When orthorhombic Al5GaZn6 (space group Cmmm, no. 65) is calculated with r2SCAN meta-GGA, the bulk modulus is 87 GPa.

When PbV2O6 (space group Pnma) is calculated with r2SCAN meta-GGA, the EFG Vzz (Pb) is -8.31 ×10²¹ V/m² and the ηQ(Pb) is 0.87.

When MgIrPtZn (space group F-43m) is calculated with r2SCAN meta-GGA, the 5d-projected electron count per Ir site in the occupied bands is 8.6, the EF-referenced center of mass of the occupied Ir 5d partial DOS is -2.13 eV, the 5d-projected electron count per Pt site in the occupied bands is 9.3, the EF-referenced center of mass of the occupied Pt 5d partial DOS is -3.31 eV, the 3d-projected electron count per Zn site in the occupied bands is 10 and the EF-referenced center of mass of the occupied Zn 3d partial DOS is -6.89 eV.

We ran r2SCAN+rVV10 shifted to the HSE06 gap on monoclinic AgBr2Cl6 (space group C2/c, no. 15) and found that its long-wavelength index of refraction is 2.19, its optical dielectric constant is 4.78, its index of refraction n for 589 nm light is 2.25, its static electronic birefringence is 0.374, its birefringence at a wavelength of 589 nm is 0.397 and its photon energy hν at the 1 per micron onset of direct absorption is 1.42 eV.

When BiMg2VO6 (space group Pnma) is calculated with r2SCAN meta-GGA, the minimum V–O interatomic distance is 1.68 angstrom, the minimum Mg–O interatomic distance is 1.98 angstrom and the minimum Bi–O interatomic distance is 2.20 angstrom.

We ran r2SCAN meta-GGA on orthorhombic CoNiPt2 (space group Cmmm, no. 65) and found that its unsigned on-site spin magnetic moment (Co, w/ SOC) is 2.20 μB, its unsigned on-site spin magnetic moment (Ni, w/ SOC) is 0.99 μB, its unsigned on-site spin magnetic moment (Pt, w/ SOC) is 0.40 μB and its net spin moment μS from a spin-orbit calculation is 3.80 μB per formula unit.

When AgPaSe3 (space group C2/m) is calculated with r2SCAN+rVV10, the avg. Bader charge (Ag) is 0.39 e, the avg. Bader charge (Pa) is 2.13 e and the avg. Bader charge (Se) is -0.84 e.

When orthorhombic OPb (space group Cmcm, no. 63) is calculated with r2SCAN+rVV10 shifted to the HSE06 gap, the long-wavelength index of refraction is 2.57, the optical dielectric constant is 6.62, the index of refraction n for 589 nm light is 2.81, the static electronic birefringence is 0.160, the birefringence at a wavelength of 589 nm is 0.269 and the photon energy hν at the 1 per micron onset of direct absorption is 2.38 eV. When OPb (massicot, Pbcm) is measured, the size of the birefringence is 0.2. When OPb (phase not stated) is measured, the refractive index is 2.51 (at 590 nm).

We ran HSE06 hybrid DFT on monoclinic AcCsF6Rb2 (space group C2/m, no. 12) and found that its theoretical VBM–CBM gap is 7.17 eV.

We ran r2SCAN+rVV10 on monoclinic Cs2PuTe6U2 (space group C2/m, no. 12) and found that its effective hole mass parallel to b is 2.0 m0 and its m*h,a is 3.5 m0.

When triclinic AgLu3O6 (space group P-1, no. 2) is calculated with HSE06 hybrid DFT, the theoretical VBM–CBM gap is 2.19 eV.

We ran r2SCAN meta-GGA on MgAuZn11 (space group C2/m) and found that its shortest Zn–Zn bond length is 2.51 angstrom, its minimum Au–Zn interatomic distance is 2.61 angstrom and its minimum Mg–Zn interatomic distance is 3.06 angstrom.

When tetragonal B2Ir2Pt (space group I4/mmm, no. 139) is calculated with r2SCAN meta-GGA, the shortest B–B bond length is 2.01 angstrom, the minimum Ir–B interatomic distance is 2.12 angstrom and the shortest Pt–Pt bond length is 2.84 angstrom.

When monoclinic CaCl6Pt (space group C2/c, no. 15) is calculated with r2SCAN+rVV10, the average electron effective mass is 3.10 m0.

When orthorhombic As3BaCu2Zn2 (space group Cmcm, no. 63) is calculated with r2SCAN meta-GGA, the absorption cross section per particle volume (C_abs/V) for a small sphere immersed in water, 400 to 700 nm is 8.0 μm²/μm³ and the absorption cross section per particle volume (C_abs/V) for a small sphere immersed in water, 700 to 1350 nm is 7.7 μm²/μm³.

When tetragonal AgSn5Sr2 (space group I4mm, no. 107) is calculated with r2SCAN meta-GGA, the ħω_p (intraband, unscreened) is 4.19 eV, the minimum principal-axis bare plasma energy ħω_p,min is 2.41 eV, the lowest plasmon frequency is 11.95 eV, the plasmonic quality factor −ε1/ε2 at 633 nm is 0.27, the total solar absorptance of an opaque surface is 35 % and the luminous transmittance of a 10 nm thick film is 23 %.

We ran r2SCAN+U on monoclinic AcMnO6Te (space group Cc, no. 9) and found that its 5s-projected electron count per Te site in the occupied bands is 0.7, its mean energy of the filled tellurium 5s states measured from the valence band edge is -10.21 eV, its 5p-projected electron count per Te site in the occupied bands is 1.2, its mean energy of the filled tellurium 5p states measured from the valence band edge is -6.47 eV, its 2p-projected electron count per O site in the occupied bands is 4.9 and its mean energy of the filled oxygen 2p states measured from the valence band edge is -3.59 eV.

We ran r2SCAN meta-GGA on monoclinic O6PuTe2 (space group P2_1/c, no. 14) and found that its B/G ratio is 1.60, its longitudinal speed of sound is 3.51 km/s, its vt is 2.05 km/s, its mean sound speed is 2.27 km/s, its Debye characteristic temperature is 273 K and its minimum lattice thermal conductivity is 0.69 W m-1 K-1.

When monoclinic Ba4F2NO (space group P2/m, no. 10) is calculated with r2SCAN meta-GGA, the lightness in the CIE L*a*b* color space is 32, the colour parameter a* is -8, the CIE b* is -12 and the chroma C* is 15.

We ran r2SCAN+rVV10 on PtAgSb6 (space group C2/m) and found that its avg. Bader charge (Pt) is -0.86 e, its avg. Bader charge (Ag) is -0.13 e and its avg. Bader charge (Sb) is 0.16 e.

We ran r2SCAN meta-GGA on tetragonal Ga2IrZr2 (space group P4/mbm, no. 127) and found that its avg. Bader charge (Zr) is 1.52 e, its avg. Bader charge (Ir) is -1.60 e and its avg. Bader charge (Ga) is -0.72 e.

We ran r2SCAN meta-GGA on orthorhombic Cu4Ge4Hf2Zr (space group Immm, no. 71) and found that its Fermi-level density of states g(EF) in the presence of SOC is 0.41 per eV per atom.

We ran r2SCAN meta-GGA on tetragonal Ir4Mo5Ni (space group P4/mmm, no. 123) and found that its ρλ product along the least favorable axis is 18.0 ×10⁻¹⁶ Ω m² and its transport spin polarisation is 6 %.

We ran r2SCAN meta-GGA on orthorhombic AgAu5Zn2 (space group Pbam, no. 55) and found that its optical dielectric constant (real part, 633 nm) is -12 and its imaginary part of the dielectric function at 633 nm is 5.0.